Calculated properties

MS1 predicts that the neutral Se vacancy (site 3 of 3) in a sheet of HfSnSSe₃ (24-atom cell) (remark: doubtful) has an ionization energy of 5.9 eV.
LDA gives a sheet of HfZrSSe3 (Cm) (3 layers) an ionization energy of 5.9 eV.
HISS predicts that orthorhombic La₂Y₂BiSb (Imma, No. 74) has a calculated energy gap of 0.0 eV.
r²SCAN gives the (111) surface of cubic Ir₆Al₂B (Fm3̄m, No. 225) (9.1 Å film) an average nearest-neighbor distance of 2.181 Å, a slab thickness between the outermost nuclei of 6.709 Å and a minimum interatomic distance of 2.005 Å.
PBEsol+SOC gives an As substitutional on O (next to 1 Sn) in K2NiF4-type Ba₂SnO₄ (1 in 20) a total spin magnetic moment of the cell of 0.996 Bohr magnetons, a largest atomic spin magnetic moment of 0.321 Bohr magnetons and a highest atom-resolved orbital moment mL in absolute value of 0.220 Bohr magnetons.
HSE12s gives the (010) surface of orthorhombic CaBi₂O₄ (Fdd2, No. 43) (8.9 Å film) (remark: doubtful: it includes the strain energy of another functional's geometry) a surface energy of 0.3 J m⁻².
HISS gives monoclinic NiRhCo₈Pt (Cm, No. 8) (remark: doubtful: it includes the strain energy of another functional's geometry) a Rh₂Co₈Pt–Ni₂Co₈Pt mixing energy (C2/m endmembers as reference) of 1.029 meV atom⁻¹.
PBEsol gives the (001) surface of monoclinic AgAu₃Sn (C2/c, No. 15) (9.7 Å film) (remark: doubtful: the cells may differ in a second way, such as a distortion that only some of them made, so their differences needn't come from the stated change) a DOS near EF (about ±0.2 eV) of 0.293 states/eV per atom.
r²SCAN predicts that a Cd substitutional on Al (site 2 of 4) in kyanite (Al₂SiO₅) (1 in 8) has a lattice constant a of 5.700 Å, a cell length b of 7.231 Å, a lattice constant c of 7.919 Å, a ⟨d⟩ from the doped site to its 6 NNs of 2.162 Å and an atomic volume change ΔΩ/Ω0 of 4.925 %.
PBEsol gives rhombohedral Ba₆Sr₈Ni (R3̄, No. 148) an E_f of 0.0 eV/atom.
PBEsol predicts that the (110) surface of Mn2Ga3 (P4/m) (8.5 Å film) (remark: doubtful) has a DOS near EF (about ±0.2 eV) of 0.725 states/eV per atom and a DOS spin polarization near EF of -20.85 %.
r²SCAN predicts that the (110) surface of cubic Fr₂NbBr₆ (Fm3̄m, No. 225) (15.2 Å film) has an average nearest-neighbor distance of 2.857 Å, a slab thickness between the outermost nuclei of 15.22 Å and a minimum interatomic distance of 2.548 Å.
LDA predicts that orthorhombic MnCr₂TaO₈ (Cmmm, No. 65) (remark: not the ground state) has a total magnetic moment per atom of 0.6 μB/atom.
SCAN+rVV10 gives a Mg substitutional on Mo (6-fold site) in tetragonal Mo₃B₂ (P4/mbm, No. 127) (8.33% Mg) a DOS near EF (about ±0.4 eV) of 0.428 states/eV per atom.
r²SCAN predicts that the (100) surface of Mo3CoNi2Si3 (Imm2) (5.5 Å film) has an average nearest-neighbor distance of 2.308 Å, a slab thickness between the outermost nuclei of 4.232 Å and a minimum interatomic distance of 2.204 Å.
PET-OMat-S (machine-learned potential) gives monoclinic Ti₃MoN₂ (C2/m, No. 12) an atomic volume of 13 Å^3/atom.
PBEsol predicts that the (100) surface of tetragonal Zr₄N₃ (I4/mmm, No. 139) (6.8 Å film) has a DOS near EF (about ±0.2 eV) of 0.532 states/eV per atom.
AM05 gives the (112̄0) surface of rhombohedral BaMg₂Au (R3m, No. 160) (9.6 Å film) a DOS near EF (about ±0.2 eV) of 0.711 states/eV per atom.
LDA gives the (100) surface of monoclinic InGa₂P₃ (C2/m, No. 12) (6.0 Å film) a calculated energy gap of 0.5 eV.
PBEsol predicts that tetragonal RbSn₂Cl₅ (I4/mcm, No. 140) has an elastic stiffness constant C13 of 8.60 GPa, an elastic stiffness constant C33 of 17.77 GPa, an elastic stiffness constant C44 of 9.13 GPa and a Poisson's ratio from the Hill-averaged bulk and shear moduli of 0.238.
r²SCAN predicts that trigonal BeZn₂SeTe₂ (P3m1, No. 156) has an orientationally averaged effective hole mass (harmonic average) of 0.279 m₀.
r²SCAN gives the (110) surface of cubic TaOsSb (F4̄3m, No. 216) (13.1 Å film) an average nearest-neighbor distance of 2.616 Å, a slab thickness between the outermost nuclei of 11.42 Å and a minimum interatomic distance of 2.495 Å.
CHGNet 0.3.0 (machine-learned potential) gives trigonal PbMn₂O₆ (P3̄1m, No. 162) (remark: not the ground state) an atomic volume of 11 Å^3/atom.
WC gives the neutral P vacancy (site 3 of 4) in orthorhombic InGa₆P₇ (Imm2, No. 44) (28-atom cell) a calculated energy of the lowest unoccupied state relative to the highest occupied state of 0.000 eV.